Compound; Case; Method; Remark; Longest Ir-C bond length within the adsorbate [Å]
Ir(acac)(CO)2 adsorbed on H-precovered Ir(211) (5.5 H/nm²); 1.82 nm² cell, acac: acetylacetonate; rev-vdW-DF2; an adsorbed state may be short-lived; 2.13